Simulation summary

| crystal | symmetry | case | theory | isotropic ¹³C hyperfine coupling a [MHz] | axial ¹³C hyperfine coupling b (A∥ = a + 2b) [MHz] | net spin on the atom (in its Voronoi cell) [electrons] |
|---|---|---|---|---|---|---|
| 3C-SiC | F-43m | interstitial N, 3C polytype, charge 0, spin 1/2, about C2v symmetry, nucleus: C with 4 Si at 1.90 to 1.92 Å, 3.08 Å from the atom with the most spin, mean of 2 alike | DD-PBE0 on HSE06 geometries | 5.42 | 1.04 | 0.009 |